Calculated properties

| crystal | space group | case | functional | remark | result |
|---|---|---|---|---|---|
| hydroxyl-covered α-Al2O3(1-102) bearing 4.1 bridging and 4.1 terminal OH per nm² | - | O atom (bonded to C, and to Al of the surface; accepting an H bond from O) of intact adsorbed acetic acid, at a coverage of 0.82/nm² | HSE06 ΔSCF on r²SCAN+rVV10 geometries | not checked against measurements; a bond of the surface opens | core-level O 1s binding-energy shift (relative to O bonded to C in gaseous AcOH) -1.79 eV |
| the reaction Al(CH3)2Cl* → Al(CH3)2* + Cl* on Al/Sc-terminated Al3Sc(111) precovered with 16.4 Al per nm² | - | 1.16 nm² cell | optB88-vdW//rev-vdW-DF2 | the same calculation in rev-vdW-DF2 missed its lab check on clean surfaces' barriers; the surface itself rearranges | energy of the transition state relative to the gas-phase reactant -1.16 eV |
| Ru2Al3 | I4/mmm | Br trapped at a vacancy of Ru, Br next to 4 Ru and 5 Al, one Al atom moved from its own site to a site of Ru | r2SCAN meta-GGA | - | shortest Br-Ru distance 2.41 Å; shortest Br-Al distance 2.79 Å; distance of Br from the nearest ideal Al site (a vacated one) 0.11 Å |
| ZnInGaO4 | R3m | Mn on Zn's site, ordered model, charge +3, 2 unpaired electrons, no free-carrier scattering, 1e20 defects/cm³, averaged over directions | PBEsol (partly with r²SCAN force constants) + T-matrix and Boltzmann transport | the same calculation in r2SCAN missed its lab check on dopants that give free carriers; the defect's scattering is probably a little low; leaves out scattering by the defect's spin or reorientation; the real, disordered material conducts heat much less well | lattice thermal conductivity at 200 K 24.5 W/(m K); lattice thermal conductivity at 400 K 12.0 W/(m K); lattice thermal conductivity at 600 K 8.18 W/(m K) |
| C-type Y2O3 | - | Fe_Y, charge -2, spin 3/2, on the Y site with 6 O at a mean 2.28 Å, about C1 symmetry, nucleus: Fe with 3 O at 1.96 to 2.14 Å, part of the defect and with the most spin | PBEsol on HSE06 geometries | - | net spin on the atom (in its Voronoi cell) 3.017 electrons |
| aqueous SiF3-Ge(SiH3)3 + OH⁻ reaction (Si–Ge cleavage, SiGe cluster model) | - | 1 M etchant, 3 more waters treated explicitly, associative channel | LC-ωPBE-D3(BJ)/SMD//B3LYP-D4 | this method missed its lab check; the change with temperature is unreliable; rough, as its top isn't a saddle; ωB97M-V's barriers for Ge and SiGe are far above those from measured etch rates | log10 of the Eyring rate per bond in s⁻¹ (80 °C, 1 mol/L of etchant) 5.7 |
| a-SiO2 at a surface coverage of 4.1 OH/nm² | - | reaction O-H* + O-Ge(OH)3* → (O)2Ge(OH)2* + H2O (condensation; following O-H* + GeCl4 → O-GeCl3* + HCl and then O-GeCl3* + H2O → O-GeCl2(OH)* + HCl and then O-GeCl2(OH)* + H2O → O-GeCl(OH)2* + HCl and then O-GeCl(OH)2* + H2O → O-Ge(OH)3* + HCl; the grafted Ge is bonded to one O of the surface), in-plane supercell area of 1.45 nm² | HSE06-D3(BJ)//r²SCAN+rVV10 with a CCSD(T) cluster correction | not checked against measurements; one patch of a glass that a learned potential made | reaction energy (to the separated products) 0.20 eV |
| Zr–O bond cleavage by H3PO4 in the zirconium silicate cluster model Zr(OSiH3)2(OH)-OSiH3 in aqueous solution | - | explicit solvation by 3 further H2O, 1 mol dm⁻³ etchant, mechanism in which the metal first coordinates the new ligand | B3LYP-D4/C-PCM | this method missed its lab check; the metal has fewer neighbors than in many solids, so may react far more easily than its film; the metal may hold too few waters; ωB97M-V's barriers on metals are below measured ones; forms with a further bridge, which can be much lower, were left out | Gibbs energy rise at 25 °C (between the two points that set ωB97M-V's barrier) 58.6 kJ/mol |
| baddeleyite-type HfO2 | - | Sn_Hf–Nb_Hf complex, charge +1, atom: Nb with 7 O at 1.93 to 2.27 Å, part of the defect | HSE06 ΔSCF on r²SCAN geometries | such values missed their lab check, which had only other elements | core-level Nb 3d binding-energy shift (relative to Nb on Hf's site at charge +1) -0.11 eV |
| monoclinic ZrO2 | P21/c | Tc on Zr's site, charge +2, spin 1/2, about C1 symmetry, nucleus: Zr with 7 O at 2.04 to 2.27 Å, 3.44 Å from the atom with the most spin | HSE06 hybrid DFT | hardly checked against measurements for such a metal; the isotropic part is numerically unsure by about 3 MHz; the isotropic part lacks core polarization | principal ⁹¹Zr hyperfine value (smallest in size) -12.0 MHz; principal ⁹¹Zr hyperfine value (middle in size) -12.5 MHz; principal ⁹¹Zr hyperfine value (largest in size) -17.8 MHz |
| TS3 structure on the aqueous-phase pathway for Ge–Si scission of Ge(SiH3)(OH)F-SiH3 (a molecular model of SiGe) by the OH⁻ anion | - | 3 further explicit waters, etchant at 1 mol/L, associative path; at this point: H transfer | ωB97M-V/SMD//B3LYP-D4 | - | intrinsic atomic orbital charge on the central Ge 1.32 e; intrinsic atomic orbital charge on the leaving Si -0.04 e |
| abstraction MoCl4(g) + SiCl3(g) → MoCl3(g) + SiCl4(g) | - | - | transition-state theory with Eckart tunneling on ωB97M-V//ωB97X-D3(BJ) | not checked against measurements; overstated, as the saddle lies below the reactants | log10 of the reaction probability per collision (100 °C, high-pressure limit) -2.7; log10 of the reaction probability per collision (200 °C, high-pressure limit) -3.4; log10 of the reaction probability per collision (300 °C, high-pressure limit) -3.9; log10 of the reaction probability per collision (400 °C, high-pressure limit) -4.2 |